According to LAK on r²SCAN geometries, an O atom (neighbours Ga at 1.84 Å (which has 4 O), Ga at 1.92 Å (4 O), In at 2.24 Å (5 O), In at 2.46 Å (6 O); 3.13 Å from the defect) at an O vacancy (charge +2; the missing O was bonded to 1 In, 1 Ga and 1 Zn; nearest metals Zn at 1.7 Å, In at 2.1 Å, Ga at 2.9 Å, Zn at 3.2 Å and Zn at 3.5 Å) in non-crystalline InGaZnO4 formed by cooling at 270 kelvin per picosecond (remark: such values missed their lab check; a learned potential made the glass; includes a lasting rearrangement of the glass) has a ¹⁷O quadrupole coupling C_Q (eQV_zz/h) of -2.93 MHz and a quadrupolar asymmetry parameter η_Q of 0.47.